DFT results

We ran rev-vdW-DF2 on cyclo[C(CHCH$_{2}$)CH(O)CHCHCHCH]* on Ru(10$\bar{1}$5) and found that its shortest bond from adsorbate C to surface Ru is 2.13 Å, its shortest bond from adsorbate O to surface Ru is 2.03 Å, its longest C-C bond length within the adsorbate is 1.54 Å and its C-O bond length within the adsorbate is 1.42 Å.